Computed values

Ni3Co2 in Cmmm
functional: BEEF-vdW
volume: 11 Å³/atom

Cs3FeO4 in I4/mmm
functional: r²SCAN
remark: doubtful
electron effective mass: 2.88 m_e

C<sub>3</sub>Si in Pmma
functional: HSE06
volume: 8 Å³/atom

Pd<sub>6</sub>HfGe<sub>4</sub> (palladium hafnium germanide) in P-6m2
functional: GGA-PBEsol
formation energy: -0.6 eV/atom

InAl3AsSb3 in Pmm2, on the lattice of InAl3PSb3
functional: MACE-MPA-0 (machine-learned potential)
bulk modulus: 62 GPa

C<sub>6</sub>H<sub>8</sub>N<sub>2</sub> in P2<sub>1</sub>/c, pressure: 3 GPa
functional: TASK
calculated smallest direct gap: 3.053 eV

HfTiP (hafnium titanium phosphide) in P-62m, uniaxial [11-20] strain of -1%
functional: GGA-PBEsol
reflectance at 589 nm: 59.32 %
refractive index at 589 nm: 2.836
extinction coefficient at 589 nm: 3.629
refractive index at 193 nm: 2.154
extinction coefficient at 193 nm: 2.103

C<sub>12</sub>H<sub>6</sub>Se<sub>6</sub> in C2/c, pressure: 4 GPa
functional: rVV10
remark: without LO-TO splitting
highest zone-center phonon: 3171 cm-1